Computed values

## pristine tungsten (110) substrate, C atom (bonded to 3 H and N; one of 8 alike) of intact adsorbed Hf(NMe2)4, surface coverage 0.88 nm⁻²
RPBE ΔSCF on r2SCAN+rVV10 geometries results
remark: its lab check passed, but had no case like this; at best metastable, as a reacted form is lower; the hole is probably overscreened in this small cell; a charge-transfer final state, so the main line may lie higher
C 1s BE (vs. E_F, one-point calibration to experiment): 286.40 eV

## a-SiO2 (4.1 OH/nm²), C atom (in a molecule with no bond to the surface; bonded to H, 2 C and Co; one of 5 alike) of intact adsorbed CoCp(CO)2, surface coverage 0.69 nm⁻²
HSE06 ΔSCF on r2SCAN+rVV10 geometries results
remark: its lab check passed, but had no case like this; one small patch, and a learned potential made the glass; the surface is metastable, as it has a lower form
E_B(C 1s) (adsorbate-free surface E_vac = 0, calibrated to one experimental line): 290.27 eV

## Ir(111), with a quarter layer of O in fcc hollows (2×2), C atom (in C9H15Pt; bonded to 2 H and C, and to Ir of the surface) of the adsorbed product of the step Pt(MeCp)Me3 → C9H15Pt* + H* (Pt(MeCp)Me3 dissociates at a C-H bond of the ring's methyl), coverage 0.98 per nm²
RPBE ΔSCF on r2SCAN+rVV10 geometries results
remark: its lab check passed, but had no case like this; the product may have lower forms
C 1s BE (vs. E_F, one-point calibration to experiment): 283.63 eV

## surface-fluorinated monoclinic HfO2(001) bearing 7.6 bridging fluorine atoms per square nanometer, C atom (bonded to 3 H and O) of intact adsorbed MeOH, surface coverage 0.95 nm⁻²
HSE06 ΔSCF on r2SCAN+rVV10 geometries results
remark: its lab check passed, but had no case like this; one of several forms of this termination; the surface is metastable, as it has a lower form
E_B(C 1s) (adsorbate-free surface E_vac = 0, calibrated to one experimental line): 292.54 eV